Computed values

Calculations on the reaction MoCl5 → MoCl4* + Cl* at a full inhibitor layer of butylphosphonic acid (bound by BuPO3H2 + OH* → PC4H10O3* + H2O; 3.4 per nm²), less one molecule per cell, on amorphous TiO2 surface with an OH density of 4.1 nm⁻² (cell footprint 1.46 nm²) with HSE06-D3(BJ)//r2SCAN+rVV10 (remark: not checked against measurements; one patch of a glass that a learned potential made; the reference layer relaxed to a lower form) yield an E(adsorbed products) − E(separated reactants) of -0.98 eV. Calculations on the reaction Si-CH3 + HCl → Si-Cl + CH4 of one molecule with one Si-CH3 bond in organosilicate glass (SiCOH) with CH3/Si = 2/3 (Si27C18O45H54 model) (averaged over 3 representative bonds) with r2SCAN on r2SCAN+rVV10 geometries (remark: the same calculation in r2SCAN+rVV10 missed its lab check on reaction energies; the glass is a bond-switching model) yield an E(reacted glass) + E(gas-phase by-product) − E(pristine glass) − E(gas-phase reactant) of -1.08 eV. Calculations on the reaction [C4H12NSi]* + Zr(NMe2)4 → NMe2* + [C4H12NSi]Zr(NMe2)3* (Zr(NMe2)4 = tetrakis(dimethylamido)zirconium) at a full inhibitor layer of bis(dimethylamino)dimethylsilane (bound by SiMe2(NMe2)2 → SiC4H12N* + C2H6N*; 1.1 per nm²) on bare (100) face of TiN (cell footprint 1.78 nm²) with rev-vdW-DF2//r2SCAN+rVV10 (remark: not checked against measurements; other bonds change too) yield an E(adsorbed products) − E(separated reactants) of 0.94 eV. With rev-vdW-DF2//r2SCAN+rVV10, we obtain for the reaction [C2H5S]* + Hf(NMe2)4 → NMe2* + [C2H5S]Hf(NMe2)3 (Hf(NMe2)4 = tetrakis(dimethylamido)hafnium) at a full inhibitor layer of ethanethiol (bound by EtSH + OH* → C2H5S* + H2O; 3.3 per nm²) on amorphous HfO2 surface with an OH density of 6.7 nm⁻² (cell footprint 1.19 nm²) (remark: not checked against measurements; in the adsorbed product the ligand only bridges to the surface; one patch of a glass that a learned potential made) an E(adsorbed products) − E(separated reactants) of -0.43 eV. With rev-vdW-DF2, we obtain for the Langmuir–Hinshelwood step H2O* + O* → 2 OH* on the Si termination of Mo3Si(110) (remark: not checked against measurements) a reaction energy with each species adsorbed separately of -0.32 eV. With RPBE//rev-vdW-DF2, we obtain for the reaction Ta(N(CH3)2)2(NH2)* + H* → Ta(N(CH3)2)(NH2)* + HN(CH3)2* on N-terminated ε-TaN(10-11) (remark: this method puts whole depositions too far uphill) a reaction energy with each species adsorbed separately of 0.52 eV. With rev-vdW-DF2, we obtain for the surface reaction C2H2(ads) → CHC(ads) + H(ads) on C49-TiSi2(021) with Si termination (lattice parameters a < c < b) (remark: not checked against measurements) a reaction energy with each species adsorbed separately of 0.10 eV. With RPBE//rev-vdW-DF2, we obtain for the reaction AlH(CH3)F* → Al(CH3)F* + H* on Al/Ir-terminated IrAl(110) (remark: this method puts whole depositions too far uphill; a bond is so stretched that an adsorbate may be little more than its pieces) a reaction energy with each species adsorbed separately of 0.06 eV. Calculations on the decomposition of surface-bound C2H4 to 2 surface-bound CH2 fragments on the W(110) facet with rev-vdW-DF2 (remark: not checked against measurements) yield a reaction energy with each species adsorbed separately of -0.39 eV. With r2SCAN+rVV10//rev-vdW-DF2, we obtain for the reaction TaF5* + AlCl2* → TaF4* + AlCl2F* on the Al-terminated Al3Ta(110) surface (remark: this method puts whole depositions too far uphill) a reaction energy with each species adsorbed separately of -0.85 eV. Calculations on the reaction Cl* + H* → HCl(g) (recombinative desorption) at neighbouring atoms of two dimers in one row (Si-Cl and Ge-H) on otherwise clean Si0.5Ge0.5(001)-(2×1) coherently strained to Si (−2.0% strain) (cell cross-section 2.36 nm² parallel to the surface) with r2SCAN+rVV10 (remark: not checked against measurements; one random arrangement of the alloy) yield a net reaction energy to the desorbed, separated products of 2.17 eV, an E_rxn, adsorbed final state, no desorption of 1.78 eV and a product desorption energy of 0.39 eV. Calculations on the reaction Ru(EtCp)2 → C14H17Ru* + H* (by C-H scission; Ru(EtCp)2 = bis(ethylcyclopentadienyl)ruthenium) at a full inhibitor layer of 2,2,6,6-tetramethyl-3,5-heptanedione (enol) (bound by Hthd → C11H19O2* + ½ H2; 1.9 per nm²) on bare Ru(0001) surface (cell footprint 1.57 nm²) with r2SCAN+rVV10 (remark: not checked against measurements) yield an E(adsorbed products) − E(separated reactants) of 0.88 eV.